{"compound": "LaYAl2O6", "space_group": "P4/mmm", "method": "LDA", "remark": "doubtful", "hole effective mass (harmonic mean over directions) [m0]": 0.841}
{"compound": "ordered Al0.5Ga0.5P0.75As0.25", "space_group": "Pm", "system": "under 0.5 GPa pressure", "method": "GLLB-SC", "hole effective mass (harmonic mean over directions) [m0]": 0.351}
{"compound": "Pb3CdSeTe3", "space_group": "Amm2", "system": "+3.6% shear strain between [010] and [100]", "method": "GGA-PBEsol", "hole effective mass (harmonic mean over directions) [m0]": 0.092, "strain energy [meV per atom]": 1.689, "shear stress [GPa]": 0.476}
{"compound": "ScAlP2", "space_group": "P3m1", "method": "rev-vdW-DF2", "hole effective mass (harmonic mean over directions) [m0]": 2.315}
{"compound": "La3Ti2N3O4", "space_group": "I-4m2", "method": "vdW-DF-cx", "hole effective mass (harmonic mean over directions) [m0]": 0.610}
{"compound": "wurtzite GaP", "space_group": "P63mc", "lab value": "GaP (cubic, F-43m): hole mass = 0.6 m_e", "method": "LDA", "hole effective mass (harmonic mean over directions) [m0]": 0.245}
{"compound": "La2ScAlO6", "space_group": "I4/m", "system": "biaxially strained by +1.6% in the (001) plane", "method": "GGA-PBE", "remark": "doubtful", "hole effective mass (harmonic mean over directions) [m0]": 1.112}
{"compound": "Zn3Al2SnO8", "space_group": "Cm", "system": "with the lattice vectors of Cd3Al2SnO8", "method": "GGA-PBEsol", "remark": "doubtful", "hole effective mass (harmonic mean over directions) [m0]": 2.419}
{"compound": "Zn6HgTe7", "space_group": "R3m", "method": "r2SCAN+D3(BJ)", "hole effective mass (harmonic mean over directions) [m0]": 0.272}
{"compound": "anatase HfO2", "system": "under 9 GPa pressure", "method": "LDA", "remark": "doubtful", "hole effective mass (harmonic mean over directions) [m0]": 0.992}
{"compound": "ScAl2BP4", "space_group": "P3m1", "method": "GGA-PBE", "hole effective mass (harmonic mean over directions) [m0]": 0.503}
{"compound": "ordered In0.5Ga0.5S", "space_group": "P-6m2", "system": "-2.25% uniaxial strain parallel to [1-100]", "method": "PBE+D3(BJ)", "hole effective mass (harmonic mean over directions) [m0]": 0.372, "strain energy [meV per atom]": 3.245, "applied uniaxial stress (σ > 0 for tension) [GPa]": -1.818}
{"compound": "Li2MnO2F", "space_group": "Cc", "system": "biaxially strained by +2% in the (001) plane", "method": "GGA-PBEsol", "remark": "doubtful: the gap is so narrow that the bands may be inverted", "hole effective mass (harmonic mean over directions) [m0]": 1.500}
{"compound": "BaCaTi2O6", "space_group": "I-42m", "method": "GGA-PBEsol", "remark": "doubtful", "hole effective mass (harmonic mean over directions) [m0]": 1.229}
{"compound": "ordered CsSnCl1.5Br1.5", "space_group": "P4mm", "method": "PBE+D3", "hole effective mass (harmonic mean over directions) [m0]": 0.059, "energy difference ΔE with respect to the P-4m2 ordered configuration [meV per atom]": -1.775}
{"compound": "ordered W0.25Mo0.75S1.75Te0.25", "space_group": "P3m1", "method": "LDA", "hole effective mass (harmonic mean over directions) [m0]": 1.028}